Simulation summary

r2SCAN on HSE06 geometries predicts that the (Sc_Mg–F_O) defect complex in B1 magnesium oxide (charge 0, spin 1, about Cs symmetry, nucleus: Mg with 5 O at 2.03 to 2.14 Å, 2.93 Å from the atom with the most spin, mean of 2 alike) (remark: the ground state is unsure; the isotropic part lacks core polarization) has an isotropic hyperfine constant a(²⁵Mg) of -31.4 MHz and an anisotropic ²⁵Mg hyperfine coupling constant b (A∥ = a + 2b) of -1.54 MHz.